## ScGa intermetallic (space group Pm-3m, #221)
r²SCAN results
magnetization M: 0.00 Bohr magnetons per atom

## B2 CoFe (space group Pm-3m, #221)
OFR2 results
magnetization M: 2.30 Bohr magnetons per atom
measured: saturation moment per atom 2.42 μB (ordered alloy)

## sodium magnesium tin selenide (Na2MgSnSe4) (space group I-4, #82)
r²SCAN results
magnetization M: 0.00 Bohr magnetons per atom

## Zr4Co2In4Pb intermetallic (space group P2/m, #10)
r²SCAN results
magnetization M: 0.00 Bohr magnetons per atom

## CeFeCo intermetallic (space group Imma, #74)
r²SCAN results
magnetization M: 0.71 Bohr magnetons per atom

## Ti2NbC3 (space group P-3m1)
r²SCAN results
magnetization M: 0.00 Bohr magnetons per atom

## thorium osmium boride (ThOs4B4) (space group P42/n, #86)
r²SCAN results
magnetization M: 0.00 Bohr magnetons per atom

## Mn2FeAl3 intermetallic (space group P4/mmm, #123)
r²SCAN results
remark: the magnetic order is undecided
magnetization M: 0.50 Bohr magnetons per atom